Compound & Space group & Case & Method & Remark & Result \\
\hline
amorphous SiBCN (hydrogen content 8 at.%, cell composition Si$_{28}$B$_{24}$N$_{54}$C$_8$H$_{10}$) & - & one Xe atom, at the minimum-energy site of one simulation cell, centre 2.68 Å from the closest atom of the guest-free glass, closest contact Xe···H = 2.74 Å & r²SCAN on r²SCAN+rVV10 geometries & not checked against measurements; the glass is a bond-switching model; bonds of the glass change; counted from a lower form of the glass & solution energy (from the free gas, negative if bound) 0.77 eV \\
hexagonal Pd$_2$Si & P$\bar{6}$2m & Ir$_{\mathrm{Pd}}$ center, lowest-energy inequivalent site & PBEsol on r²SCAN geometries & not checked against measurements & solution energy (against bulk Ir and bulk Pd) 0.43 eV \\
TaSi2 & P6222 & K on Si's site, rich limits set by the pure elements or spontaneous vacancies, ignoring other compounds & DFT-r2SCAN & not checked against measurements & solution energy (Ta-rich, K from bulk K) 6.04 eV; solution energy (Si-rich, K from bulk K) 6.73 eV \\
Ta4N3 & I4/mmm & interstitial Be, vacancy-ordered rock-salt structure & RPBE on r²SCAN geometries & not checked against measurements & solution energy (against bulk Be) 1.28 eV \\
Zr$_2$Al$_2$O$_7$ in the amorphous state & - & one N2 molecule, at the minimum-energy site of one simulation cell, centre 2.17 Å from the closest atom of the guest-free glass, closest contact N···Zr = 2.47 Å & PBE0-D3(BJ) on r²SCAN+rVV10 geometries & not checked against measurements; a learned potential made the glass; bonds of the glass change; for the intact gas, which may also react with the glass & solution energy (from the free gas, negative if bound) 1.27 eV \\
hexagonal Ti & P6$_3$/mmc & Ar trapped at a vacancy, Ar coordination: 12 Ti, includes vacancy creation, reference state: gaseous Ar & RPBE on rescaled r²SCAN geometries & not checked against measurements & solution energy (without zero-point energy) 5.90 eV; solution energy (with zero-point energy from r2SCAN) 5.92 eV \\
hexagonal MoP & P$\bar{6}$m2 & Zr$_{\mathrm{Mo}}$ center, chemical potentials bounded by the elemental phases or spontaneous vacancy formation, competing compounds not considered & PBEsol on r²SCAN geometries & not checked against measurements & solution energy (Mo-rich, Zr from bulk Zr) -0.66 eV; solution energy (P-rich, Zr from bulk Zr) -2.18 eV \\
hexagonal CW & P$\bar{6}$m2 & Cd$_{\mathrm{W}}$ center & optB86b-vdW on r²SCAN geometries & not checked against measurements & solution energy (against bulk Cd and bulk W) 6.06 eV \\